[HSE06+D3(BJ)] complex of one oxygen vacancy and 2 hydrogen atoms near the interface of amorphous Al2O3 on single-layer WSe2, d_int = 1.7 Å (in a-Al2O3, from interface #1) (remark: one site in one model; not checked against measurements): binding energy (positive if bound) relative to 2 separate atoms of interstitial H 4.8 Å into the amorphous Al2O3 (Fermi level at mid-gap of monolayer WSe2) = 0.62 eV, binding energy (positive if bound) relative to 2 separate atoms of interstitial H 4.8 Å into the amorphous Al2O3 (Fermi level at the CBM of monolayer WSe2) = 1.60 eV